Task: estimate the r2SCAN result for interstitial Co (Co_i) diffusion in N1 Ti2 (#136).
Answer: magnetic moment of Co at the transition state 0.29 μB, relaxation volume ΔV_rel at the transition state 9.8 Å^3, minimum Co-Ti distance at the transition state 2.07 Å and minimum Co-N distance at the transition state 2.20 Å

Q: What does optB86b-vdW on r²SCAN geometries give for Co diffusion via vacancies in Ti (#194) (on Ti's site, paired with a vacancy of Ti)?
A: The local magnetic moment on Co in the most stable configuration is 0.15 μB.